Calculated properties

HSE run on O vacancy near the interface of amorphous Al₂O₃ on cubic bixbyite In₂O₃(001), 1.9 Å into the amorphous Al2O3 from interface 1, total charge 0, reaction: the O vacancy + H2 → 2 H on its cations (remark: one path at one site in one model; not checked against measurements) finished: energy of the final state with respect to the neutral site plus free H₂ = -0.18 eV
r²SCAN run on an O vacancy near the interface of amorphous HfO2 on amorphous InGaZnO4, 6.7 Å into the amorphous InGaZnO4 from interface 2, total charge 0, reaction: the O vacancy + H2 → 2 H on its cations (remark: one path at one site in one model; may include a change elsewhere in the stack; the products have a lower arrangement; not checked against measurements) finished: energy of the final state with respect to the neutral site plus free H₂ = 0.32 eV
r²SCAN+rVV10 run on O vacancy near the interface of the (001) face of monoclinic HfO₂ on amorphous SiO₂, 1.5 Å into the monoclinic HfO2 from interface 1, total charge 0, reaction: the O vacancy + H2 → 2 H on its cations (remark: one path at one site in one model; the H2 is bound to the site; not checked against measurements) finished: energy of the final state with respect to the neutral site plus free H₂ = -1.62 eV
r²SCAN run on a regular Al-O bond near the interface of amorphous Al2O3 on amorphous InGa3Zn2O8, 1.9 Å into the amorphous Al2O3 from interface 1, total charge 0, reaction: Al-O + H2 → Al-H + H-O (remark: one path at one site in one model; the bonds that change differ from those named; the end is hardly a minimum; not checked against measurements) finished: energy of the final state with respect to the neutral site plus free H₂ = 2.49 eV